Computed values

The (100) face of Ca3Sr7 [P-1, triclinic] (11.1 Å thin film) was studied in HSE12s, where its workfunction equals 2.53 eV. Within PBEsol, the (100) face of InAg2Au [I-4m2, tetragonal] (8.3 Å thin film) is found to have a workfunction of 4.40 eV. Within PBEsol, the (001) face of Rh2MgSi [Cmcm, orthorhombic] (14.0 Å thin film) is found to have a workfunction of 4.16 eV. Within HSE06, the (0001) face of hcp Ba (7.1 Å thin film) (remark: doubtful) is found to have a workfunction of 2.24 eV. In experiments on Ba (phase not stated), the work function is 2.52 eV (average over faces, photoelectric). The (110) surface of MnRh2Al [Fm-3m] (6.3 Å film) was studied in r2SCAN, where its workfunction equals 4.59 eV. The (001) face of InZr2N [Cmcm, orthorhombic] (9.2 Å thin film) was studied in TASK, where its workfunction equals 2.75 eV. Within r2SCAN, the (110) face of AlPt2Ti [P4/mmm, tetragonal] (8.0 Å thin film) is found to have a workfunction of 4.59 eV. The (10-11) face of Ag2Pt3 [P-3m1, trigonal] (9.4 Å thin film) was studied in SOGGA, where its workfunction equals 5.00 eV. Within HSE06, the (001) face of NiHf3Ge2 [Pnma, orthorhombic] (10.2 Å thin film) is found to have a workfunction of 4.26 eV. Within r2SCAN+SOC, the (10-10) face of Zr2ScN3 [P-3m1, trigonal] (5.5 Å thin film) is found to have a workfunction of 3.99 eV. Within vdW-DF3-opt2, a slab cut parallel to the (110) plane of ScLa4 (~8 Å thick ({100} of the parent cubic lattice)) is found to have a workfunction of 3.16 eV. Within HSE06, the (001) face of Rh4Cr3 [C2/m, monoclinic] (11.6 Å thin film) is found to have a workfunction of 4.05 eV. The (100) surface of CaPdAuAg [I-4m2] (6.3 Å film) was studied in r2SCAN, where its workfunction equals 3.48 eV. A slab cut parallel to the (10-10) plane of SnPt2Y (thickness: approx. 12 Å) was studied in r2SCAN, where its workfunction equals 3.77 eV. Within WC, the (110) face of AuRhNb [I4mm, tetragonal] (7.1 Å thin film) is found to have a workfunction of 4.96 eV. The (110) surface of TiTa2NbC4 [P4/mmm] (11.0 Å film) was studied in PBEsol, where its workfunction equals 3.73 eV. The (10-10) face of IrBa [P6_3/mmc, hexagonal] (11.3 Å thin film) was studied in r2SCAN (remark: doubtful: the cells may differ in a second way, such as a distortion that only some of them made, so their differences needn't come from the stated change), where its workfunction equals 2.89 eV. Within HSE06, a slab cut parallel to the (110) plane of Cu2PdPt (thickness: approx. 8 Å) is found to have a workfunction of 5.25 eV. The (001) face of Al2Cu3Au [I4_1/amd, tetragonal] (17.2 Å thin film) was studied in r2SCAN+rVV10, where its workfunction equals 4.68 eV. The (110) surface of Nb5Pd4As4 [I4/m] (22.2 Å film) was studied in vdW-DF2, where its workfunction equals 4.62 eV. Within HSE06, a slab cut parallel to the (110) plane of Pd3NbZr4 (thickness: approx. 7 Å) is found to have a workfunction of 3.97 eV. Within optB88-vdW, the (110) face of MgCa2Sr2 [I4/mmm, tetragonal] (5.9 Å thin film) is found to have a workfunction of 2.52 eV. Within HSE06, the (10-10) face of Al3Au2IrHf3 [P-62m, hexagonal] (17.3 Å thin film) is found to have a workfunction of 3.63 eV. The (110) surface of NbW3 [Fm-3m] (4.5 Å film) was studied in MS-PBEl, where its workfunction equals 4.34 eV. Within r2SCAN, the (100) face of RhAs [Pnma, orthorhombic] (8.4 Å thin film) is found to have a workfunction of 4.91 eV. Within HSE06, the (110) surface of Pt2Ni3B2 [C2/m] (8.4 Å film) is found to have a workfunction of 5.27 eV. Within PBEsol, the (11-20) face of NiBa2P [R3m, rhombohedral] (4.1 Å thin film) is found to have a workfunction of 2.36 eV. Within BLYP, the (101) surface of TiW4 [I4/m] (8.6 Å film) is found to have a workfunction of 3.68 eV. The (010) face of Pd2ZrSi2 [Cmc2_1, orthorhombic] (22.4 Å thin film) was studied in HSE12s, where its workfunction equals 4.30 eV. The (101) surface of TiAu4 [I4/m] (10.1 Å film) was studied in PBEsol, where its workfunction equals 5.15 eV. Within r2SCAN+rVV10, the (11-20) surface of Nb2Mo3 [R-3m] (9.0 Å film) is found to have a workfunction of 4.53 eV. Within HSE06, the (101) face of PdNb [P4/mmm, tetragonal] (13.8 Å thin film) is found to have a workfunction of 4.56 eV.